Simulation summary

Sr2IrGa2 (C2/m) | r2SCAN+D3(BJ)-ATM+SOC | calculated VBM–CBM gap 0.0 eV
ScCdGa (P-6m2) | MACE-MPA-0 (machine-learned potential) | wavenumber of the lowest-lying optical phonon at the Brillouin zone centre (negative if imaginary) 54.82 cm⁻¹
Sn2WMoS8 (P3m1), uniaxial [1-100] strain of -0.5% | rev-vdW-DF2 (remark: doubtful: the cells may differ in a second way, such as a distortion that only some of them made, so their differences needn't come from the stated change) | strain energy per atom -0.155 meV atom⁻¹
K3RhClF5 (Cm) | vdW-DF-cx | volume per atom 20 Å3/atom